Simulation summary

Formula; Symmetry; Theory; Remark; Result
ScMoN₃; Ama2; PBEsol; doubtful; "average ε_∞ 10.16; average lattice thermal conductivity at 300 K 4.222 W/m-K; κ_l,avg (300 K, no isotope scattering) 4.242 W/m-K; polarization-averaged long-wavelength refractive index 3.188"
ordered Zn₀.₂₅Mg₀.₇₅S₀.₇₅Se₀.₂₅; R3m; AM05; -; theoretical bandgap energy 2.22 eV